Computed values

tetragonal (P42/nmc) Hf0.5Zr0.5O2 with Ca on 3.12% of the cation sites and compensating vacancies on 1.56% of the O sites, clamped to the polar phase's (001) plane at -2% biaxial strain, in its own lowest orientation, one quasi-random Zr16Hf15CaO63 cell by PBEsol (remark: the same calculation in r2SCAN+rVV10 missed its lab check) -> mean static permittivity (at fixed strain) 56.8, static permittivity normal to the film (at fixed strain, with its fourfold axis along the film's normal) 20.5, lowest principal static permittivity (at fixed strain) 20.3, middle principal static permittivity (at fixed strain) 58.0, highest principal static permittivity (at fixed strain) 92.0
gaseous GeH2(vinyl), name: dihydrido(vinyl)germanium by ωB97M-V without VV10//ωB97X-D3(BJ) -> dipole moment 0.67 D
InGaZnO4 in the amorphous state, Ga atom (bonded to 5 O at 1.87 to 2.04 Å), undefected host, quenched structure no. 6 by LAK on r2SCAN geometries (remark: such values missed their lab check; a learned potential made the glass) -> quadrupole coupling C_Q of ⁷¹Ga -7.2 MHz
anatase TiO2 with 4 In for Ti and 4 Sb for Ti in 8 formula units, lowest arrangement found, stress-free, space group I-4m2, the ideal anatase cell's axes a ≤ b, single domain at 0 K and fixed strain by PBEsol (remark: the same calculation in r2SCAN+rVV10 missed its lab check) -> permittivity between fields of ±1 MV/cm (along b) 11.3, polarization induced by 1 MV/cm (along b) 0.92 μC/cm², energy density stored at 1 MV/cm (along b) 0.46 J/cm³
Cu(110) surface carrying 1.4 adsorbed iodine atoms per nm², with no termination before adsorption, reaction 1/2 I2(g) → I(surface), cell area 0.72 nm² by RPBE//r2SCAN+rVV10 (remark: r2SCAN+rVV10 missed its lab check) -> mean reaction energy (from zero up to this coverage) -1.38 eV
NH3* + F* → NH2* + HF* on Ru/Si-terminated CsCl-type RuSi(110) by r2SCAN+rVV10//rev-vdW-DF2 (remark: the same calculation in rev-vdW-DF2 missed its lab check) -> activation barrier from the separately adsorbed reactants 1.57 eV
pair of neutral Cl and Nb atoms in vacuum, putative electronic ground state by scalar-relativistic r2SCAN -> energy of the next electron configuration found above the lowest (0.35 Å apart) 0.09 eV, energy of the next electron configuration found above the lowest (0.4 Å apart) 0.35 eV, energy of the next electron configuration found above the lowest (0.45 Å apart) 0.45 eV, energy of the next electron configuration found above the lowest (0.5 Å apart) 0.32 eV, energy of the next electron configuration found above the lowest (0.6 Å apart) 0.37 eV, energy of the next electron configuration found above the lowest (0.7 Å apart) 0.90 eV
L12 NbRu3 by LAK (remark: not checked against measurements) -> Fermi surface area summed over both spins 62.2 Å⁻², mean Fermi velocity 6.52 ×10⁵ m/s, density of states at the Fermi level 0.974 states/(eV atom)